PdCsO6Br (P312) was studied in PBEsol, where its computed minimum direct band gap equals 1.330 eV.
Within DD-r2SCANH, YMgNaI6 (P312) is found to have a computed minimum direct band gap of 4.917 eV.